Calculated properties

Formula  Symmetry  System  Theory  Remark  Result
o-HfO<sub>2</sub>  Pca2<sub>1</sub>  complex formed by Ti on the Hf site and Sc on the Hf site, charge 0, spin 1/2, about C1 symmetry, nucleus: O with 3 Hf at 2.13 to 2.21 Å and 1 Ti at 2.28 Å, 2.61 Å from the atom with the most spin  r2SCAN on HSE06 geometries  a lower, rearranged state exists; the electron may be partly the host's own; in a test radical the isotropic part was over 25% off the all-electron value  isotropic hyperfine parameter a for ¹⁷O -9.21 MHz; axial component of the ¹⁷O hyperfine tensor, (A∥ − A<sub>iso</sub>)/2 -7.04 MHz
first transition state in the aqueous cleavage of the B-O bond of B(OH)F-OSi(OH)3 (a cluster model of borosilicate glass) by two HF  -  3 further explicit waters, etchant at 1 mol/L, its parts already together, associative path; at this point: B-F forms and H transfer  B3LYP-D4/C-PCM  -  internuclear distance of the scissile B–O bond to the leaving group 1.365 Å; unsigned wavenumber of the imaginary mode 171 cm^-1; B-F distance (forming bond) 2.144 Å; attack angle relative to the bond to the leaving group 97 deg
reaction Ni(cyclo[CCHCHCHCH])(Cp)* → Ni(Cp)* + cyclo[CCHCHCHCH]* on Al-terminated Ni2Al3(10-11)  -  -  rev-vdW-DF2  this method puts whole depositions too far uphill  energy of reaction with all species adsorbed separately -0.73 eV
unmodified TiN (100) surface  -  ordered monolayer of the phosphonic acid C6H6F9O3P (R-PO(OH)2 → RPO3H* + ½ H2, R = 1H,1H,2H,2H-perfluorohexyl), molecular coverage 3.2 nm⁻², 2 per periodic cell  optB88-vdW on rev-vdW-DF2 geometries  not checked against measurements; noisy by about 0.05 eV  bare-surface work function Φ<sub>0</sub> 3.19 eV
dissociation of adsorbed CH<sub>3</sub>CH<sub>2</sub>OH into CH<sub>2</sub>CH<sub>2</sub>OH* and H* on Rh(111) bearing 1.3 hexafluoroacetylacetonate per nm²  -  1.57 nm² cell, hfac: hexafluoroacetylacetonate  optB88-vdW//rev-vdW-DF2  the same calculation in rev-vdW-DF2 missed its lab check on clean surfaces' barriers; the clean surface's cell may differ in width  transition-state destabilisation relative to the clean surface, both energies referenced to the gas (positive = less stable) -0.47 eV
the gas-phase ligand exchange ZrCl4 + SiF4 → ZrCl3F + SiClF3  -  -  ωB97X-D3(BJ)  -  activation entropy ΔS‡ at 298 K and 1 bar relative to the separated reactants, singlet path -152.3 J/(mol K); zero-point energy correction to the transition-state enthalpy relative to separated reactants, singlet pathway 1.9 kJ/mol
hydroxyl-covered anatase TiO<sub>2</sub>(001) with a terminal OH density of 4.7 × 10¹⁴ cm⁻²  -  surface Ti atom (bonded to 5 O, and to N of the adsorbate; 1.6 Å below the adsorbate-free surface's top heavy atom; one of 2 alike) beside intact adsorbed N2H4, surface coverage 0.78 nm⁻²  r2SCAN ΔSCF on r2SCAN+rVV10 geometries  the real surface's full reconstruction is left out; its calibration, in a metal, may not carry over; less sure for a transition metal in a compound  E<sub>B</sub>(Ti 2p3/2) (adsorbate-free surface E<sub>vac</sub> = 0, calibrated to one experimental line) 463.40 eV
zinc blende SiGe  -  Fe on the Si site, an ordered alloy, charge -2, spin 2, about Td symmetry, nucleus: Si with 4 Ge at 2.39 to 2.41 Å, 7.87 Å from the atom with the most spin, mean of 12 alike  HSE06 hybrid DFT  the isotropic part lacks core polarization  isotropic ²⁹Si hyperfine parameter A<sub>iso</sub> -1.10 MHz; ²⁹Si anisotropic hyperfine parameter b (with A∥ = a + 2b) -0.26 MHz
a shorted capacitor of polar (Pca21) ZrO2 (001) between N-ended ZrN(111) electrodes  -  8 cation planes thick, rock-salt ZrN strained to fit the film, single domain, polarization counted from cubic fluorite, at the interface that the polarization points toward  r2SCAN+rVV10  not checked against measurements; the electrode is strained by up to 6.2%; an electrode reconstructed; an interface reacted; the film reconstructed here  interfacial separation (outermost film cations to first electrode plane) 2.02 Å; out-of-plane buckling of the electrode's atomic layer adjacent to the film 1.67 Å; net Bader charge on the half of the electrode adjacent to the interface -0.85 e/nm²; avg. Bader charge, outermost film O -1.33 e; z(outermost O) − z(outermost cations) in the film (z pointing outward) 1.04 Å
antipolar Pbca phase of ZrO<sub>2</sub> with Ba substituted on 6.25% of the cation sites and 3.12% of the O sites vacant for charge compensation  -  coherent with the (111) plane of the polar phase at -2% biaxial strain, in its own most stable orientation, one SQS supercell (Zr<sub>30</sub>Ba<sub>2</sub>O<sub>62</sub>)  r2SCAN+rVV10  not checked against measurements  smallest pseudocubic lattice constant 5.001 Å; intermediate pseudocubic lattice parameter 5.125 Å; longest pseudocubic lattice parameter 5.278 Å
Si(SiH<sub>3</sub>)<sub>2</sub>F-H + ClO⁻ reaction (aqueous Si-H oxidation, cluster model of Si)  -  multistep oxidation in 1 M etchant with 3 extra explicit solvent waters  ωB97M-V/C-PCM//B3LYP-D4  this method missed its lab check; no saddle was found, so a constrained structure stands in for it  relative Gibbs energy of TS1 (Si-O formation, 25 °C, separated reactants taken as zero) 38.1 kJ/mol
gaseous MoO2Me  -  name: methyldioxomolybdenum  G0W0@ωB97X-D3(BJ)//ωB97X-D3(BJ)  not checked against measurements  BE of occupied level 1 (levels counted from the highest, degeneracies grouped) 8.9 eV; BE of occupied level 2 (levels counted from the highest, degeneracies grouped) 11.0 eV; BE of occupied level 3 (levels counted from the highest, degeneracies grouped) 11.3 eV; BE of occupied level 4 (levels counted from the highest, degeneracies grouped) 12.4 eV; BE of occupied level 5 (levels counted from the highest, degeneracies grouped) 12.8 eV; BE of occupied level 6 (levels counted from the highest, degeneracies grouped) 13.1 eV